First-principles data

[DFT-PBEsol] IrTa₃W₂CN₃ (space group Pmm2): mass density = 16.78 g cm⁻³, formation energy ΔEcp relative to the most competing phases = 78 meV atom⁻¹, DOS at the Fermi level = 0.19 per eV per atom
[r²SCAN+rVV10] Ba₃Sr₂(BO₃)₃Br (space group C222₁): shear modulus = 25 GPa, E-modulus = 67.3 GPa
[DFT (r2SCAN)] Pd₂AlGe (space group P2₁/m): bulk elastic modulus = 136 GPa
[an optimally tuned hybrid (PBE-based)] CdSiP₂ (cadmium silicon phosphide) (space group I4̄2d): tuned short-range Hartree–Fock exchange fraction = 22.7 %, second central moment of the Wannier function used in the tuning procedure = 3.26 Å²